Compound  Space group  Case  Theory  Ionization potential [eV]
zinc rhodium fluoride (ZnRhF5)  C2/c  (001) surface plane, terminated by half a plane of Rh, with F beneath, from the bulk band edges  r2SCAN  7.6
SrAg2MnV2O8  C2/c  (110) surface plane, terminated by O (out of AgVO2), with O, AgO, V, AgVO (out of AgVO2) and O beneath, from the bulk band edges  r2SCAN+U  6.6
gold phosphide (AuP10)  P-1  (011) surface plane, P-terminated, with 3 P beneath, from the bulk band edges  r2SCAN+rVV10  5.1
Ba6SrZr(BO3)6  R-3  (11-20) surface plane, terminated by half a plane of Ba2O2, with Ba beneath, from the bulk band edges  HSE06  4.7
cesium mercury oxide (Cs2HgO2)  I4/mmm  (001) surface plane, Cs-terminated, with O beneath, from the bulk band edges  r2SCAN+rVV10  2.8
silver zinc iodide (Ag2ZnI4)  Pmn21  (110) surface plane, I-terminated, with AgI beneath, from the bulk band edges  r2SCAN+rVV10  6.1
LiMo2SbO8  C2/c  (10-1) surface plane, terminated by 2 O, with O beneath, from the bulk band edges  r2SCAN  7.5
lanthanum vanadium oxide (La3VO6)  Cmc21  (221) surface plane, terminated by 2 O, with O and LaVO2 beneath, from the bulk band edges  r2SCAN+U  3.1